Cs2Zn3N2Te (No. 191) was studied in PBE+D3(BJ), where its mean atomic volume equals 29.7 Å^3/atom.
ordered ZnSe0.5Te0.5 (No. 160) (uniaxial strain ε = +2% along [0001]) was studied in PBEsol, where its mean atomic volume equals 25.4 Å^3/atom.
Within SevenNet-l3i5 (machine-learned potential), Sr2MnCoO6 (Fm-3m) (-0.8% uniaxial strain along [110]) is found to have a mean atomic volume of 12.1 Å^3/atom.
ordered Sn0.1Si0.9 (No. 119) was studied in PET-MAD-S 1.6 (machine-learned potential), where its mean atomic volume equals 21.4 Å^3/atom.
Within MACE-MPA-0 (machine-learned potential), PdNi (R-3m) is found to have a mean atomic volume of 13.4 Å^3/atom.
Li3OCl (Pm-3m) (+2.25% biaxial strain in the (111) plane) was studied in r2SCAN, where its mean atomic volume equals 12.1 Å^3/atom.
ScSn2BiO6 (No. 44) (P = 2 GPa) was studied in PBE, where its mean atomic volume equals 15.0 Å^3/atom.
Within PET-OMat-S (machine-learned potential), BiSc2AlO6 (R3) is found to have a mean atomic volume of 12.2 Å^3/atom.